amorphous In-Ga mixed oxide with a molar In-to-Ga ratio of 2:1, In atom (bonded to 6 O; 3.71 Å from the defect) at an O vacancy holding one H (charge -1; as H on metal; the missing O was bonded to 2 In and 2 Ga; nearest metals In at 1.6 Å, In at 2.0 Å, Ga at 2.2 Å, Ga at 3.0 Å and Ga at 3.3 Å)
functional: HSE06 on r2SCAN geometries
remark: such values missed their lab check, which had only other elements; a learned potential made the glass; it may ionize in a larger cell; metals trap two of the electrons, and in HSE06 such forms are almost never as stable as charge +1; includes a lasting rearrangement of the glass
quadrupole coupling C_Q of ¹¹⁵In: 135 MHz

amorphous 3:2:1 indium-gallium-zinc oxide, In atom (bonded to 5 O and 1 H; to 6 O without the defect; 1.97 Å from the defect) at an O vacancy holding one H (charge +1; as H on metal; the missing O was bonded to 2 In and 1 Ga; nearest metals In at 1.9 Å, In at 2.1 Å, Ga at 2.7 Å, Ga at 3.1 Å and Ga at 3.4 Å)
functional: LAK on r2SCAN geometries
remark: such values missed their lab check, which had only other elements; a learned potential made the glass
quadrupole coupling C_Q of ¹¹⁵In: 130 MHz

amorphous 10:1:1 indium-gallium-zinc oxide, In atom (with a share of the trapped electrons; neighbours O at 2.09, 2.10, 2.10 and 2.32 Å; nearest metal In at 3.02 Å; 2.13 Å from the defect) at an O vacancy holding one H (charge -1; as H on metal; the missing O was bonded to 2 In and 1 Ga; nearest metals In at 1.6 Å, In at 2.1 Å, Ga at 2.4 Å, Zn at 3.6 Å and In at 3.9 Å)
functional: LAK on r2SCAN geometries
remark: such values missed their lab check, which had only other elements; a learned potential made the glass; it may ionize in a larger cell; metals trap two of the electrons, and in HSE06 such forms are almost never as stable as charge +1
quadrupole coupling C_Q of ¹¹⁵In: 113 MHz
field-gradient asymmetry η: 0.77

In2O3 in the amorphous phase, In atom (bonded to 6 O at 2.09 to 2.37 Å) (the lower in coupling of 2 such), defect-free quenched configuration #7
functional: r2SCAN
remark: such values missed their lab check, which had only other elements; a learned potential made the glass
quadrupole coupling C_Q of ¹¹⁵In: -238 MHz
field-gradient asymmetry η: 0.52

low-density a-InGaZnO4 (ρ = 4.75 g/cm³), In atom (bonded to 6 O; 3.69 Å from the defect) at an O vacancy (charge +2; the missing O was bonded to 3 In and 1 Ga; nearest metals In at 2.0 Å, In at 2.2 Å, Ga at 2.4 Å, In at 2.8 Å and Zn at 3.6 Å)
functional: HSE06 on r2SCAN geometries
remark: such values missed their lab check, which had only other elements; a learned potential made the glass; includes a lasting rearrangement of the glass
quadrupole coupling C_Q of ¹¹⁵In: -257 MHz

amorphous In-Ga mixed oxide with a molar In-to-Ga ratio of 3:1, In atom (bonded to 6 O at 2.14 to 2.29 Å), defect-free quenched configuration #7
functional: HSE06 on r2SCAN geometries
remark: such values missed their lab check, which had only other elements; a learned potential made the glass; the sign means little, as η is near 1
quadrupole coupling C_Q of ¹¹⁵In: 159 MHz

amorphous In-Ga-Zn oxide (In:Ga:Zn = 2:3:1), In atom (bonded to 5 O; 3.22 Å from the defect) at an O vacancy (charge 0; the missing O was bonded to 1 In and 2 Ga; nearest metals Ga at 1.7 Å, Ga at 1.8 Å, In at 2.6 Å, In at 3.2 Å and Zn at 3.5 Å)
functional: r2SCAN
remark: such values missed their lab check, which had only other elements; a learned potential made the glass
quadrupole coupling C_Q of ¹¹⁵In: 131 MHz
field-gradient asymmetry η: 0.63

amorphous In-Ga mixed oxide with a molar In-to-Ga ratio of 1:2, In atom (bonded to 6 O; to 5 O without the defect; 3.36 Å from the defect) at interstitial H (charge -1; as H on metal; nearest metals Ga at 1.5 Å, Ga at 2.8 Å, Ga at 3.0 Å, Ga at 3.3 Å and In at 3.4 Å)
functional: LAK on r2SCAN geometries
remark: such values missed their lab check, which had only other elements; a learned potential made the glass; usually not the lowest form at this charge
quadrupole coupling C_Q of ¹¹⁵In: -177 MHz

amorphous In-Zn oxide (In:Zn = 2:1), In atom (bonded to 6 O; 2.73 Å from the defect) at interstitial H (charge -1; as a hydroxyl; nearest metals In at 2.4 Å, In at 2.7 Å, In at 2.7 Å, In at 3.3 Å and In at 3.4 Å)
functional: LAK on r2SCAN geometries
remark: such values missed their lab check, which had only other elements; a learned potential made the glass; it may ionize in a larger cell; metals trap two of the electrons, and in HSE06 such forms are almost never as stable as charge +1; the sign means little, as η is near 1
quadrupole coupling C_Q of ¹¹⁵In: -173 MHz

amorphous In-Zn mixed oxide with a molar In-to-Zn ratio of 5:1, In atom (bonded to 5 O at 2.04 to 2.23 Å), defect-free quenched configuration #4
functional: r2SCAN
remark: such values missed their lab check, which had only other elements; a learned potential made the glass; the sign means little, as η is near 1
quadrupole coupling C_Q of ¹¹⁵In: -327 MHz
field-gradient asymmetry η: 0.96

amorphous 5:1:6 indium-gallium-zinc oxide, In atom (bonded to 5 O at 2.08 to 2.33 Å), defect-free quenched configuration #5
functional: r2SCAN
remark: such values missed their lab check, which had only other elements; a learned potential made the glass
quadrupole coupling C_Q of ¹¹⁵In: 306 MHz
field-gradient asymmetry η: 0.39

amorphous In-Ga-Zn oxide (In:Ga:Zn = 3:1:1), In atom (bonded to 5 O; 3.52 Å from the defect) at interstitial H (charge -1; as a hydroxyl; nearest metals Ga at 2.5 Å, In at 2.6 Å, In at 2.6 Å, Ga at 2.6 Å and In at 3.1 Å)
functional: r2SCAN
remark: such values missed their lab check, which had only other elements; a learned potential made the glass; metals trap two of the electrons, and in HSE06 such forms are almost never as stable as charge +1
quadrupole coupling C_Q of ¹¹⁵In: 237 MHz
field-gradient asymmetry η: 0.86